{"compound": "MgSn3O4", "space_group": "P4mm", "method": "LDA", "direction-averaged hole mass mh (harmonic mean) [m₀]": 1.003}
{"compound": "YLuO3", "space_group": "Pm-3m", "method": "PBEsol", "direction-averaged hole mass mh (harmonic mean) [m₀]": 0.734}
{"compound": "InScAl2N4", "space_group": "P3m1", "system": "-1% biaxial strain in the (10-10) plane", "method": "PBE", "direction-averaged hole mass mh (harmonic mean) [m₀]": 0.830, "energy difference ΔE with respect to the unstrained lattice [meV per atom]": 2.304, "mean biaxial stress (tension positive) [GPa]": -2.813}
{"compound": "SrPbTi2O6", "space_group": "Pmm2", "system": "-2.25% (010) biaxial strain", "method": "PBEsol", "remark": "doubtful", "direction-averaged hole mass mh (harmonic mean) [m₀]": 0.787}
{"compound": "MgAg2SiTe4", "space_group": "I-4", "method": "PBEsol", "direction-averaged hole mass mh (harmonic mean) [m₀]": 0.243}
{"compound": "PbMgSSe", "space_group": "P-6m2", "method": "PBE", "direction-averaged hole mass mh (harmonic mean) [m₀]": 0.550}
{"compound": "KScTi2O6", "space_group": "Amm2", "system": "using the KScZr2O6 cell parameters", "method": "PBE", "direction-averaged hole mass mh (harmonic mean) [m₀]": 1.857}
{"compound": "Li8SnO6", "space_group": "R-3", "method": "PBE+D3(BJ)", "remark": "doubtful", "direction-averaged hole mass mh (harmonic mean) [m₀]": 1.991}